First-principles data

According to RPBE at r2SCAN's lattice, an Y_Al-C_O pair in corundum (aluminium oxide) (charge +3, C1 symmetry, local vibrational mode: the 2nd highest of 2, mainly a stretch of O-C) (remark: its lab check passed, but had no case like this) has a harmonic frequency ω of 931 cm⁻¹.
According to HSE06 ΔSCF on r2SCAN+rVV10 geometries, a surface O atom (bonded to H and Si, and to In of the adsorbate; donating an H bond to O; level with the adsorbate-free surface's top heavy atom) beside intact adsorbed InMe3 on hydroxylated α-quartz SiO2(10-10) with 7.6 vicinal silanol groups per nm² (surface coverage 0.76 nm⁻²) (remark: its lab check passed, but had no case like this) has an O 1s core-level binding energy (CLBE, from the surface's pre-adsorption vacuum level, aligned to one measured peak) of 538.34 eV and an O 1s chemical shift referenced to the substrate's own O 1s line of 0.25 eV.
At the DFT (r2SCAN) level, an O atom (bonded to 3 In and 1 Ga; 3.08 Å from the defect) at an O vacancy (charge 0; the missing O was bonded to 3 In and 1 Zn; nearest metals In at 2.0 Å, In at 2.1 Å, Zn at 2.5 Å, In at 2.7 Å and Zn at 2.9 Å) in amorphous 3:1:1 indium-gallium-zinc oxide (remark: not checked against measurements; a learned potential made the glass; it may ionize in a larger cell; with the core hole its sign may differ) shows a ΔEB(O 1s, initial state) with respect to the pristine-film O average of 0.30 eV and an O 1s binding energy shift in the initial-state approximation, relative to the same atom without the defect of -0.02 eV.
According to DD-PBE0 on HSE06 geometries, a Nb_Hf-Mg_Hf pair in monoclinic hafnium dioxide (charge 0, spin 1/2, about C1 symmetry, nucleus: O with 3 Hf at 2.05 to 2.19 Å, 2.63 Å from the atom with the most spin) (remark: this charge is never the stable one) has a ¹⁷O hyperfine coupling (Axx + Ayy + Azz)/3 of -14.6 MHz, an axial component of the ¹⁷O hyperfine tensor, (A∥ − A_iso)/2 of -11.6 MHz and a N↑ − N↓ in the atom's Voronoi cell of 0.066 electrons.